Calculated properties

[LDA (VWN)] PdSnS4 in P2/m: electronic DOS in a window of about ±0.2 eV centered on the Fermi energy = 0.084 states/eV per atom